Computed values

Task: estimate the PET-OMat-S+D3(BJ) (machine-learned potential) result for Cs2Cd3P2Se (space group P6/mmm) (remark: doubtful: the cell is unstable against strain in DFT).
Answer: elastic tensor component C11 17.48 GPa, elastic tensor component C12 31.15 GPa, elastic tensor component C13 -0.83 GPa, elastic tensor component C33 12.48 GPa and elastic tensor component C44 -0.16 GPa

Q: What does SevenNet-l3i5 (machine-learned potential) give for Sc2AlPAs2 (space group P-6m2, hexagonal) (remark: doubtful: it relaxed to a cell whose proportions differ from the given one's by over 8%)?
A: The elastic tensor component C11 is 72.20 GPa, the elastic tensor component C12 is 63.88 GPa, the elastic tensor component C13 is 0.36 GPa, the elastic tensor component C33 is 1.60 GPa and the elastic tensor component C44 is 0.00 GPa.

Task: estimate the SevenNet-l3i5 (machine-learned potential) result for Ni (space group Im-3m) (remark: doubtful: the cell is unstable against strain in DFT).
Answer: elastic tensor component C11 195.9 GPa, elastic tensor component C12 240.5 GPa and elastic tensor component C44 146.5 GPa

Q: What does PET-OMAD-S (machine-learned potential) give for LuMg3 (space group Pm-3m, cubic)?
A: The elastic tensor component C11 is 24.55 GPa, the elastic tensor component C12 is 31.30 GPa and the elastic tensor component C44 is 35.40 GPa.